- tetragonal Mg2AuSn (P4/mmm, tetragonal), (1 1 0)-oriented surface, 11.5-Å-thick slab: r2SCAN+rVV10 (remark: doubtful) D(E) averaged from about 0.2 eV below to about 0.2 eV above E_F 0.375 states/eV per atom
- L12 Ni3Fe, iridium replacing nickel, substituted fraction x = 1/24: N12 (remark: doubtful) total magnetization of the cell 35.71 Bohr magnetons
- alpha-Cu2As2O7, nitrogen replacing oxygen (site 1 of 4), substituted fraction x = 1/28: r2SCAN+D3(BJ)-ATM (remark: not the ground state) total magnetization of the cell 9 Bohr magnetons, largest local spin magnetic moment μ_spin 0.804 Bohr magnetons
- tetragonal PtPd3Au2 (P4/mmm, tetragonal), (1 1 0)-oriented surface, 11.9-Å-thick slab: r²SCAN D(E) averaged from about 0.2 eV below to about 0.2 eV above E_F 1.160 states/eV per atom
- hexagonal V3Ag2SbS6 (P-62m, hexagonal): HSE D(E) averaged from about 0.4 eV below to about 0.4 eV above E_F 0.459 states/eV per atom
- FeCoNi2Pt4 (I4/mmm): MACE-MPA-0 (machine-learned potential) volume per atom 14 Å^3/atom
- rhombohedral Ba2Au3 (R-3m, rhombohedral), neutral interstitial oxygen, Au-rich environment, 35 atoms per supercell: GGA-PBEsol E_form -3.2 eV
- orthorhombic VMo2TaS8 (Pmm2, orthorhombic), neutral molybdenum vacancy (site 1 of 2), supercell size: 24 atoms, reference: pure elements: r2SCAN+D3(BJ) E_form 5.3 eV
- tetragonal SrLa4Se5 (I4/mmm, tetragonal), (0 0 1)-oriented surface, 15.1-Å-thick slab: PET-OMAD-S (machine-learned potential) surface formation energy 0.5 J/m^2
- KReO4 (C2/c): DFT-LDA theoretical largest E_g near the Fermi energy 3.990 eV, theoretical energy of the lowest unoccupied state relative to the highest occupied state 3.990 eV
- tetragonal Al2PSb (I-42d, tetragonal), (1 1 0)-oriented surface, 10.3-Å-thick slab: BEEF-vdW CBM depth below vacuum 4.6 eV
- rhombohedral Nb3Mo3SnGe (R3, rhombohedral), antimony replacing tin, substituted fraction x = 1/4: r²SCAN energy of substitution -0.2 eV
- tetragonal Ni4Au3 (I4/mmm, tetragonal), (1 0 0)-oriented surface, 4.1-Å-thick slab: HSE (remark: doubtful: the run may have ended in a false, metastable or unconverged electronic or spin state) WF 4.3 eV
- trigonal Nb4MoCN4 (P3m1, trigonal): optB88-vdW D(E) averaged from about 0.4 eV below to about 0.4 eV above E_F 0.194 states/eV per atom
- Pt8Pd (I4/mmm), (110) surface, 11.7 Å film: HSE (remark: doubtful: it includes the strain energy of another functional's geometry) surface formation energy 2.0 J/m^2
- tetragonal BaIrRhB2 (I-4m2, tetragonal): PBEsol+DMFT maximum dynamically screened moment of a d shell in the paramagnetic state 0.019 Bohr magnetons, maximum equal-time d-shell moment 1.206 Bohr magnetons, effective mass enhancement 1.018
- triclinic YGaI2Cl2 (P-1, triclinic): r2SCAN+rVV10 hole effective mass (harmonic mean over directions) 0.772 mₑ, modulus of rigidity (Hill average) 5.49 GPa, VRH Young's modulus 14.47 GPa, highest Gamma-point phonon wavenumber of the calculated cell 262.0 cm-1, ΔH_mix relative to YGaI4 (C2/m) and YGaCl4 (C2/m) 9.219 meV/atom, polycrystalline Poisson's ratio ν (Hill average) 0.318
- α-PbO2-type SnO2, copper replacing tin, substituted fraction x = 1/16: HSE unit-cell edge length a 4.704 Å, b-axis lattice constant 5.725 Å, unit cell dimension c 5.194 Å, average distance from the dopant site to its 6 nearest neighbors 1.964 Å, per-atom volume change ΔV/V_0 -1.183 %
- rhombohedral Ni2Se3 (R-3c, rhombohedral), (10-11)-oriented surface, 5.0-Å-thick slab: DFT-LDA (remark: doubtful: it includes the strain energy of another functional's geometry) surface formation energy 0.7 J/m^2
- tetragonal CoNi2Cu (P4/mmm, tetragonal): r²SCAN elastic constant C12 73.20 GPa, elastic constant C13 168.8 GPa, elastic constant C33 273.5 GPa, elastic constant C44 133.4 GPa, largest local spin magnetic moment μ_spin 2.006 Bohr magnetons, polycrystalline Poisson's ratio ν (Hill average) 0.313
- orthorhombic HfTiO4 (Pnc2, orthorhombic), neutral titanium interstitial, 24-atom simulation cell: GGA-PBEsol maximum host-atom displacement 0.205 Å
- 1T-NbS2, zinc replacing niobium, 11.1% Zn-doped: MVS D(E) averaged from about 0.4 eV below to about 0.4 eV above E_F 0.428 states/eV per atom
- trigonal Sn8Ge7Si (P3m1, trigonal), neutral tin vacancy (site 4 of 8), supercell size: 48 atoms, reference: pure elements: SevenNet-0 (machine-learned potential) E_form 0.3 eV
- orthorhombic Ti3S (Cmcm, orthorhombic), phosphorus replacing sulfur, substituted fraction x = 1/6: optB86b-vdW (remark: doubtful: it includes the strain energy of another functional's geometry) energy of substitution 0.3 eV